Q: What does r²SCAN give for FeCoIn (I4mm)?
A: The energy of formation is 0.08 eV per atom.